With LDA, we obtain for AlSb₂O₄Br (space group P4/mmm) a V/N of 14 Å³ per atom.